Simulation summary

SrNiSn<sub>3</sub> [I4mm] by r2SCAN => magnetic moment per atom 0.0 μB/atom
Hf2AsO2 [I4/mmm] by r2SCAN => magnetic moment per atom 0.0 μB/atom